compound	space group	system	theory	range of O 1s core-level binding energies across sites (r2SCAN+U) [eV]
spinel CoFe₂O₄	Fd3̄m	element: O	r2SCAN+U, with a core hole	0.00